Computed values

Within HSE06, an Al vacancy near the SiO2/polar-Al0.25Ga0.75N interfaces (3.9 Å into the Al0.25Ga0.75N from interface 2, the N face, (000-1), of Al0.25Ga0.75N against SiO2, at a site bonded to 4 N) (remark: one site in one model; a metastable level; a broken-symmetry spin state; this method missed its lab check) is found to have a transition level above valence band of Al0.25Ga0.75N (+1/0) of 0.75 eV, a transition level below conduction band of Al0.25Ga0.75N (+1/0) of 2.97 eV, a transition level above valence band of amorphous SiO2 (+1/0) of 1.68 eV and a transition level below conduction band of amorphous SiO2 (+1/0) of 5.79 eV.

Within TASK, an N DB with two Si back bonds and one Ga back bond near the Si3N4/Al0.25Ga0.75N interfaces on the polar faces (1.4 Å into the amorphous Si3N4 from interface 1, the metal face, (0001), of Al0.25Ga0.75N against Si3N4) (remark: one site in one model; one charge is only metastable; the glass itself may hold the carrier; the carrier is trapped on other atoms nearby; the same calculation in HSE06 missed its lab check) is found to have a transition level above valence band of Al0.25Ga0.75N (+1/0) of 0.02 eV.